Calculated properties

Hf4SnS9Se (space group #156), at a pressure of 8 GPa; PBEsol0; calculated E_g (direct): 2.765 eV